r²SCAN+rVV10 predicts that a wurtzite-phase Zn0.67Mg0.33O (0001) layer between two grounded N-terminated WN (0001) contacts (8 cation planes thick, ordered alloy with zigzag chains of the rarer cation, NiAs-type WN strained to fit the film, abrupt single-domain model, at the interface that the polarization points away from) (remark: not checked against measurements; an electrode reconstructed) has a 2D density of O(film)···N(electrode) close contacts of 3.7 per nm², a d_min(O_film–N_electrode) of 1.39 angstrom, a ⟨d⟩ of O(film)–N(electrode) contacts of 1.39 angstrom, a 2D density of Mg(film)···N(electrode) close contacts of 3.7 per nm², a d_min(Mg_film–N_electrode) of 2.43 angstrom and a ⟨d⟩ of Mg(film)–N(electrode) contacts of 2.43 angstrom.